r2SCAN meta-GGA gives IrKO6Sr3 (space group #167) a formation energy of -2.24 eV per atom.
r2SCAN+rVV10 gives I8In2Pt (space group #12) a formation energy of -0.44 eV per atom.
r2SCAN meta-GGA predicts that AgIn3 (space group #166) has a formation energy of 0.01 eV per atom.
r2SCAN+rVV10 predicts that Cl6K3Tl (space group #14) has a formation energy of -1.79 eV per atom.
r2SCAN meta-GGA gives Cd6Si6O17(OH)2 (space group P-1) a formation energy of -2.24 eV per atom.
r2SCAN meta-GGA predicts that CoInSn4 (space group #15) has a formation energy of 0.12 eV per atom.
r2SCAN meta-GGA gives La5Zn4 (space group C2/m) a formation energy of -0.23 eV per atom.
r2SCAN+rVV10 predicts that DySbI6 (space group C2) has a formation energy of -0.99 eV per atom.
r2SCAN+rVV10 gives Br3P (space group #62) a formation energy of -0.40 eV per atom.
r2SCAN+rVV10 predicts that K2Mn3Te4 (space group #72) has a formation energy of -0.89 eV per atom.
r2SCAN meta-GGA predicts that CuHfPt2 (space group #59) has a formation energy of -0.92 eV per atom.
r2SCAN meta-GGA predicts that Ca3RhZn (space group #59) has a formation energy of -0.31 eV per atom.
r2SCAN+rVV10 predicts that BiInSn (space group #160) has a formation energy of 0.08 eV per atom.
r2SCAN meta-GGA predicts that Cs2KRuOF5 (space group I4mm) has a formation energy of -2.53 eV per atom.
r2SCAN+rVV10 predicts that C6H6Cl2CuN4 (space group #4) has a formation energy of -0.19 eV per atom.
r2SCAN+rVV10 predicts that Rb3Ac2BiSe6 (space group C2/m) has a formation energy of -1.69 eV per atom.